DFT results

BaAlBO3F2 in P-62c, -1% biaxial strain in the (0001) plane; DFT (PBEsol); strain normal to the (0001) plane 0.888 %
AgAl in P-6m2, #187, (0001) biaxial strain, ε = -1%; DFT (PBEsol); strain normal to the (0001) plane 0.835 %
wurtzite InN in P63mc, +0.75% biaxial strain in the (0001) plane; DFT (PBEsol); strain normal to the (0001) plane -0.608 %
Ge2SiSn in P3m1, #156, (0001) biaxial strain, ε = +1.6%; DFT (PBE); strain normal to the (0001) plane -0.707 %